non-crystalline SiCN hydrogenated to 39 at.% H (cell formula Si36N22C28H54), reaction Si-CH3 + HCl → Si-Cl + CH4 of one molecule with one Si-CH3 bond, one representative site, d(Si–C) = 1.86 Å, attacked Si bound to 2 N + 2 C, leaving C to 3 H + 1 Si, ∠Si–C–X = 110°, 110°, 113° by PBE0-D3(BJ) on r²SCAN+rVV10 geometries (remark: not checked against measurements; the glass is a bond-switching model) => initial-state energy (molecule next to the bond) referenced to the free gas and the bare glass -0.24 eV